Calculations on KLiTe (P4/nmm) ((001)-plane biaxial strain: +2%, cell clamped out of plane) with HSE03 yield a calculated band gap of 2.89 eV.
With PBE, we obtain for LaMgGe (I4$_{1}$md) a calculated band gap of 0.00 eV.
Calculations on CuIn$_{5}$O$_{8}$ (F$\bar{4}$3m) (+1.5% [001] uniaxial strain) with PBE yield a calculated band gap of 0.00 eV.
When LaTaN2O (phase not stated) is measured, the optical gap is 2.0 eV (powder, diffuse reflectance onset). Calculations on LaTaN$_{2}$O (Fmmm) with GW (G0W0 from PBEsol) yield a calculated band gap of 1.42 eV.
Calculations on Ba$_{3}$ZrTi$_{2}$O$_{9}$ (Pmm2) (at p = 4 GPa) with HSE06 yield a calculated band gap of 3.68 eV.
With HSE06@PBE, we obtain for Sn$_{2}$S$_{3}$Se (P3m1) a calculated band gap of 1.24 eV.
In the lab, unstrained MnSb2S4 (phase not stated) shows a band gap of 1.0 eV (600 to 750 K, thermal gap, electrical conductivity). With HSEsol, we obtain for monoclinic MnSb2S4 (C2/m) (+1.5% biaxial strain in the (001) plane) a calculated band gap of 1.57 eV.
Experiment gives unstrained SiC (4H, P63mc) a band gap of 3.2 eV (300 K). Calculations on 4H-SiC (biaxially strained by -0.5% in the (10$\bar{1}$0) plane) with PBEsol yield a calculated band gap of 2.09 eV.